DFT results

formula & space group & functional & net magnetization [μ_B/atom] \\
\hline
Cu16 Ge7 S32 Th1 Zn8 & P-42m, tetragonal & B3LYP & 0.00 \\